* Zn-Zr co-doped wurtzite AlN with 16.7% Zn and 16.7% Zr on the cation sites, (0001) film, 0% epitaxial strain, one Al32Zn8Zr8N48 SQS supercell: r2SCAN+rVV10 (Z*11 + Z*22)/2 of N, mean, with axis 3 along c -2.72 e, mean BEC of N along c -2.89 e
* quartz (SiO2) (P3_221, no. 154), point defect B_Si, charge -1, C2 symmetry, local vibrational mode: the 2nd highest of 2, in a phonon gap: HSE06 at r2SCAN's lattice (remark: its lab check passed, but had no case like this; may lie within the host's longitudinal optical band) ω_harm 912 cm-1
* O vacancy occupied by a single H atom in amorphous In-Sn-Zn-O (In:Sn:Zn = 3:1:2): HISS (remark: a learned potential made the glass; not checked against measurements; leaves out levels buried in the valence band; some of its traps are shallow in r2SCAN, and may ionise in a larger cell) site-to-site standard deviation of the filled Kohn-Sham defect level, q = -1 0.38 eV
* amorphous Si3N4 with 4.3 NH2 and 4.3 NH per nm², reaction N-H* + Ru(EtCp)(dmpd) → N-Ru(dmpd)* + EtCpH (Ru(EtCp)(dmpd) = (2,4-dimethylpentadienyl)(ethylcyclopentadienyl)ruthenium) at a full inhibitor layer of butanal (bound by butanal → C4H8O*; 0.9 per nm²), 1.16 nm² cell, gas at 10 Pa: transition-state theory on rev-vdW-DF2//r2SCAN+rVV10 (remark: not checked against measurements; crowded by its periodic images; its edge-sharing tetrahedra may be unusually reactive; one patch of a glass that a learned potential made; the slab has a lower form; with estimated vibrations) log10 of the forward rate constant from the adsorbed state (s⁻¹) at 250 °C -6.6